Calculated properties

gaseous HfCl3(acac)⁻, doublet, anion of: (acetylacetonato)trichlorohafnium by ωB97X-D3(BJ) -> minimum Cl-Hf-O angle 89 degrees, largest ∠Cl–Hf–O 172 degrees, θ_O-Hf-O 84 degrees